W2Co3PtNi2 [Pmm2] | DFT-r2SCAN | ρ<sub>calc</sub>: 14.68 g/cm3 | average distance from each atom to its closest neighbor: 2.504 Å | unit-cell parameter a: 3.503 Å | b-axis length: 5.271 Å | unit-cell edge length c: 5.251 Å | average nearest-neighbor distance at the 12-coordinate W site: 2.582 Å